Simulation summary

Formula  Symmetry  Method  Remark  Result
NbPt2Cu  I4/mmm, #139  r2SCAN  -  perceptual lightness L* 78; color coordinate a* -2; yellowness (b*) -1; chroma (C*ab) 2
TcP2O7  P21, #4  r2SCAN shifted to the HSE06 gap  -  static index of refraction (electronic only) 1.77; high-frequency dielectric constant 3.15; n at 589 nm 1.81; long-wavelength refractive-index anisotropy 0.060; 589 nm birefringence 0.068; Abbe number Vd 26
K2Pu3O8(TeO3)2  P-1, #2  r2SCAN  -  saturation magnetisation μ_0M_s 0.20 T
Ca2Cu7Zn3  P2/m, #10  r2SCAN  -  N_3d(EF) of Ca in states/(eV·Ca atom) 0.59; N_3d(EF) of Cu in states/(eV·Cu atom) 0.10; N_3d(EF) of Zn in states/(eV·Zn atom) 0.010
LiTiF4  Cmmm, #65  r2SCAN+U  -  heat of formation -3.53 eV/atom
Y5PtCu4  P4/mmm, #123  r2SCAN  -  volume-specific absorption cross-section σ_abs/V of a small sphere in H₂O (400–700 nm) 30 μm²/μm³; volume-specific absorption cross-section σ_abs/V of a small sphere in H₂O (700–1350 nm) 6.2 μm²/μm³
ScHf2NiIr2Al3  Amm2, #38  r2SCAN  metallic, and in good metals electrons carry most of the heat  K/μ 2.81; longitudinal sound velocity 4.77 km s⁻¹; shear-wave speed cs 2.34 km s⁻¹; mean sound velocity vm 2.63 km s⁻¹; θD 308 K; κph,min 0.81 W/m-K
Tl2Ca3I8  C2/m, #12  r2SCAN+rVV10  -  distance between the nearest calcium and iodine atoms 3.08 Å; distance between the nearest thallium and iodine atoms 3.44 Å